{"compound": "BaIn₂O₄", "space_group": "No. 11", "method": "AK13", "remark": "doubtful", "hole mass (harmonic mean over directions) [m_e]": 1.758}
{"compound": "Na₂LaBiTe₄", "space_group": "No. 10", "method": "PBEsol", "remark": "doubtful: two programs disagree under PBEsol", "hole mass (harmonic mean over directions) [m_e]": 0.379}
{"compound": "Ti₂Pt₂GeSi", "space_group": "No. 160", "method": "r2SCAN", "hole mass (harmonic mean over directions) [m_e]": 0.655}
{"compound": "ZnIn₃PTe₃Se", "space_group": "No. 1", "method": "BEEF-vdW", "hole mass (harmonic mean over directions) [m_e]": 0.175, "energy of mixing from ZnIn3PTe4 and ZnIn3PSe4 in the P1 structure [meV/atom]": 4.267}
{"compound": "Na₆OS₂", "space_group": "No. 164", "method": "PBEsol", "hole mass (harmonic mean over directions) [m_e]": 0.773, "shear modulus (Hill average) [GPa]": 22.19, "Young's modulus (Hill average) [GPa]": 54.70, "elastic constant C11 [GPa]": 60.20, "elastic constant C12 [GPa]": 15.90}
{"compound": "Hf₄Ir₄BiSb₃", "space_group": "No. 215", "method": "r2SCAN", "hole mass (harmonic mean over directions) [m_e]": 0.237, "energy of mixing from HfIrSb and HfIrBi in the F-43m structure [meV/atom]": 2.271}
{"compound": "InAl₃As₂Sb₂", "space_group": "No. 6", "method": "HSE06", "hole mass (harmonic mean over directions) [m_e]": 0.224}
{"compound": "KAg₂AlF₆", "space_group": "No. 225", "method": "r2SCAN", "remark": "doubtful", "hole mass (harmonic mean over directions) [m_e]": 5.100}
{"compound": "SrV₂O₆", "space_group": "No. 12", "method": "PBEsol", "remark": "doubtful", "hole mass (harmonic mean over directions) [m_e]": 7.439}
{"compound": "W4Se3S3Te2", "space_group": "P1", "method": "r2SCAN+D3(BJ)", "hole mass (harmonic mean over directions) [m_e]": 0.860, "highest zone-centre vibration of the computed cell [cm⁻¹]": 398.6, "energy of mixing from W2S3Te and W2Se3Te in the Cm structure [meV/atom]": 10.55}
{"compound": "VZnBr4", "space_group": "C2/m", "method": "rVV10", "remark": "not the ground state", "hole mass (harmonic mean over directions) [m_e]": 1.671, "shear modulus (Hill average) [GPa]": 12.90, "Young's modulus (Hill average) [GPa]": 33.29, "largest spin moment on one atom [μB]": 2.607, "Poisson's ratio (Hill average)": 0.290}
{"compound": "Hf₂SnZrSe₈", "space_group": "No. 156", "method": "r2SCAN", "hole mass (harmonic mean over directions) [m_e]": 0.303}
{"compound": "KNa₂Ag₃SbP", "space_group": "No. 160", "method": "rev-vdW-DF2", "hole mass (harmonic mean over directions) [m_e]": 0.259}
{"compound": "BaCa3SbTe2Cl", "space_group": "Immm", "method": "mBEEF", "hole mass (harmonic mean over directions) [m_e]": 0.397}
{"compound": "CuAu-ordered CuGaS2", "space_group": "P-4m2", "method": "r2SCAN+D3(BJ)", "hole mass (harmonic mean over directions) [m_e]": 0.446, "expt.": "CuGaS2 (chalcopyrite, I-42d): hole mass = 0.69 m_e"}
{"compound": "KAgPo", "space_group": "No. 129", "method": "r2SCAN", "hole mass (harmonic mean over directions) [m_e]": 0.221}